DFT results

Within PET-OMat-S (machine-learned potential), Cu2CdTiSe2Te2 [Fmm2] is found to have a volume of 26.6 Å³/atom.

LaLu2S6Sc [Pmn21] was studied in r²SCAN, where its volume equals 22.9 Å³/atom.

Ag2CoF6Pd [P-1] was studied in r²SCAN, where its volume equals 13.1 Å³/atom.

CdHg3S2Te2 [Amm2] was studied in Stillinger-Weber (force field), where its volume equals 29.1 Å³/atom.